Computed values

According to r²SCAN, B$_{4}$P$_{3}$N [#215] (remark: without LO-TO splitting) has a highest-frequency Γ mode without LO–TO splitting of 887 1/cm.
According to PBEsol+D3(BJ), KLaSn$_{2}$O$_{6}$ [#225] has a theoretical direct band gap of 1.013 eV.
At the r²SCAN level, SnMgSiGeN$_{4}$ [#8] shows an average volume per atom of 12.6 Å³/atom.
According to MACE-MPA-0 (machine-learned potential), RhCo [#187] has a lowest Γ-point phonon frequency excluding acoustic modes (imaginary reported as negative) of 157.1 1/cm.
According to SCAN, B$_{2}$NP [#156] has a directional harmonic mean hole mass ⟨1/m$_{h}$*⟩⁻¹ of 0.313 m0.
According to LDA, AlB$_{3}$N$_{2}$P$_{2}$ [#156] has a directional harmonic mean hole mass ⟨1/m$_{h}$*⟩⁻¹ of 1.119 m0.
At the r²SCAN level, ZrO2 [P42/nmc] shows a lowest Γ-point phonon frequency excluding acoustic modes (imaginary reported as negative) of 102.9 1/cm.
According to PBEsol, InCuO [#67] (at 6 GPa) has an average volume per atom of 14.4 Å³/atom.